Calculated properties

[r2SCAN] tetragonal La₄YN₅ in I4, no. 79: electron effective mass in the ab plane = 0.21 m0, electron m* (∥ c) = 1.5 m0
[r²SCAN+rVV10] 2H-molybdenum ditelluride in P6₃/mmc, no. 194: electron effective mass in the ab plane = 0.57 m0, electron m* (∥ c) = 0.54 m0
[r²SCAN+rVV10] tetragonal Rb₂AgPuCl₆ in I4/m, no. 87: electron effective mass in the ab plane = 10 m0, electron m* (∥ c) = 9.7 m0
[r²SCAN+U] LiTiV2O6 in P1: electron effective mass along a direction 14° from [111] = 3.7 m0, electron effective mass m* along a direction tilted 12° from the reciprocal axis b* = 4.5 m0, electron effective mass along a direction 15° from [101̄] = 9.6 m0
[r2SCAN] tetragonal BaAc₂BeS₅ in I4/mcm, no. 140: electron effective mass in the ab plane = 0.47 m0, electron m* (∥ c) = 2.3 m0
[r2SCAN] tetragonal Ti₂FePdSb₂ in I4̄2d, no. 122: electron effective mass in the ab plane = 1.8 m0, electron m* (∥ c) = 2.0 m0
[r²SCAN+rVV10] triclinic C₁₁H₁₉ClNNbOSi in P1̄, no. 2: effective mass of electrons along the crystallographic a axis = 7.7 m0
[r²SCAN+U+rVV10] V3TeCl7 in P3m1: electron effective mass in the ab plane = 40 m0
[r²SCAN+rVV10] triclinic Tl₂SiSe₃ in P1̄, no. 2: electron effective mass along a direction 13° from [101̄] = 0.26 m0, electron effective mass along a direction 6° from [111] = 0.64 m0, conduction-band effective mass at 11° to the b direction = 0.92 m0
[r2SCAN] triclinic K₂Mg[B₆O₇(OH)₆]₂·4H₂O in P1̄, no. 2: electron effective mass m* along a direction tilted 24° from the reciprocal axis a* = 0.57 m0, electron effective mass m* along a direction tilted 18° from the reciprocal axis b* = 0.61 m0, electron effective mass along a direction 17° from [101̄] = 0.62 m0
[r²SCAN+rVV10] C15H13N3 in P-1: conduction-band effective mass at 11° to the b direction = 5.4 m0, electron effective mass along a direction 25° from [11̄1] = 9.1 m0, electron effective mass along a direction 11° from [101̄] = 13 m0
[r²SCAN+rVV10] tetragonal YAsOSe₂ in P4/nmm, no. 129: electron effective mass in the ab plane = 0.077 m0, electron m* (∥ c) = 14 m0
[r2SCAN] Cs4(HSeO4)(HSO4)3 in P1: electron effective mass m* along a direction tilted 18° from the reciprocal axis a* = 1.1 m0, conduction-band effective mass at 21° to the b direction = 1.4 m0, effective mass m_n* for electrons 15° away from the c axis = 1.5 m0
[r²SCAN+U+rVV10] tetragonal RbBa₂Cr₂Cl₁₁ in I4/mmm, no. 139: electron effective mass in the ab plane = 2.7 m0, electron m* (∥ c) = 1.8 m0
[r²SCAN+rVV10] monoclinic C₆H₄B₂Cl₆N₂Se in C2/c, no. 15: electron m* (∥ c) = 13 m0, effective mass of electrons along the crystallographic b axis = 19 m0, electron effective mass m* parallel to the reciprocal axis a* = 37 m0
[r²SCAN+rVV10] C13H17BrN2O in P21: effective mass of electrons along the crystallographic b axis = 2.1 m0, electron m* at 14° relative to the a–b plane normal = 6.3 m0, electron effective mass along a direction 14° from [100] = 32 m0